Simulation summary

| Compound | Space group | measured | Theory | Remark | Theoretical Eg [eV] |
|---|---|---|---|---|---|
| BeAl2Se4 | I-42m | - | HSE06 hybrid DFT | - | 3.4 |
| Ca3Ta2Nb4O12 | Pmm2 | - | HSE06 hybrid DFT | - | 2.0 |
| BaLa2WO7 | P21/c | - | HSE06 hybrid DFT | - | 4.4 |
| AgScSe2 | R3m | - | HSE06 hybrid DFT | - | 1.7 |
| Rh2O3(II)-type In2O3 | - | In2O3 (bixbyite): band gap 2.9 eV (direct, dipole-forbidden) | r2SCAN meta-GGA | - | 1.6 |
| Be2PF | R-3m | - | r²SCAN+rVV10 | - | 2.4 |
| Be7SiN6 | Pmm2 | - | r2SCAN meta-GGA | - | 3.7 |
| KF | P63/mmc | KF (Fm-3m): band gap 10.9 eV | HSE06 hybrid DFT | - | 8.0 |
| β-CuI | P-3m1 | CuI (F-43m): band gap 2.95 eV (298 K) | HSE06+D3 | - | 3.0 |
| Mg4Ni9Ge6 | P6/mmm | - | r2SCAN meta-GGA | - | 0.0 |
| ZnGa2TiN4 | I-42m | - | HSE06 hybrid DFT | - | 4.0 |
| Sc3MoN4 | P2/c | - | r2SCAN meta-GGA | - | 0.5 |
| CsRbBi2 | P21 | - | r2SCAN meta-GGA | - | 0.6 |
| PrBiHf2O7 | Ima2 | - | HSE06 hybrid DFT | 4f levels left out | 4.7 |
| Cs4Te3SeS2 | P1 | - | DD-RSH-CAM with spin-orbit coupling | - | 2.2 |
| Na6Fe3(PO4)4 | P-1 | - | r²SCAN+U | - | 2.7 |